Calculated properties

compound & space group & case & functional & result \\
\hline
Sr2LaMoO5N & Cmc21 & antisite O on the N sublattice & the study of a defect (r2SCAN, against HSE06's band edges) & E_form (mid-gap Fermi level, growth conditions favoring the defect) 0.31 eV \\
antiperovskite Mn3ZnN & Pm-3m & - & r²SCAN & magnetization M 0.00 μB/atom \\